Simulation summary

An O atom (bonded to 1 In, 1 Ga and 1 Zn; 3.50 Å from the defect) at interstitial H (charge +1; as a hydroxyl; nearest metals Ga at 2.3 Å, In at 2.8 Å, In at 2.9 Å, In at 3.2 Å and In at 3.3 Å) in low-density amorphous InGaZnO<sub>4</sub> (5.53 g/cm³) was studied in r2SCAN (remark: not checked against measurements; a learned potential made the glass; without the cell's charged background, about 0.2 eV higher per unit of positive charge; with the core hole its sign may differ), where its ΔE<sub>B</sub>(O 1s, initial state) with respect to the pristine-film O average equals -0.32 eV and its defect-induced initial-state shift in the O 1s binding energy of the same atom equals 0.11 eV.
The reaction Si-O + H2 → Si-H + H-O of one molecule with one Si-O bond in non-crystalline SiO<sub>2</sub> (single typical site: bond length 1.63 Å, Si under attack with 4 O neighbors, departing O with 2 Si neighbors and a bond angle of 128°) was studied in r2SCAN on r2SCAN+rVV10 geometries (remark: barely checked against measurements; a learned potential made the glass; probably about 0.2 eV too low, to judge by coupled cluster on molecules), where its saddle-point energy (isolated molecule + pristine glass taken as zero) equals 2.62 eV and its energy barrier relative to the most stable pre-reaction complex at the bond equals 2.67 eV.